Simulation summary

| crystal | system | method | Si–Si(leaving group) Wiberg bond index | partial charge on the central Si from IAO population analysis [e] | net atomic charge of the leaving Si from IAO population analysis [e] | Wiberg bond index (WBI) for the incipient Si–O bond |
|---|---|---|---|---|---|---|
| the second transition state in the aqueous oxidation of the Si-Si bond of Si(SiH3)3-SiH3 (a cluster model of silicon) by ClO⁻ | 3 further explicit waters, etchant at 1 mol/L, multistep oxidation; at this point: Si-O forms, Si-Si breaks and O-Cl breaks | ωB97M-V/SMD//B3LYP-D4 | 0.77 | -0.20 | 0.63 | 0.10 |